DFT results

Within r2SCAN with HSE06 band edges, a film of TiOs on 3C-SiC(110) (remark: this method failed its lab check) is found to have an electron barrier height of 0.09 eV and a hole barrier height of 2.13 eV.